Task: estimate the r2SCAN+U result for Lu2Mn2O7 [Fd-3m] (at 600 K).
Answer: third-order force as a percentage of the second-order force for classical thermal displacements 18, 4ph percentage of the scattering rate of heat-carrying modes 25 and percentage contribution of tunneling to thermal conductivity 32

Task: estimate the r2SCAN+U result for CaMnGeO4 [Pnma] (at 300 K).
Answer: third-order force as a percentage of the second-order force for classical thermal displacements 16, 4ph percentage of the scattering rate of heat-carrying modes 5 and percentage contribution of tunneling to thermal conductivity 8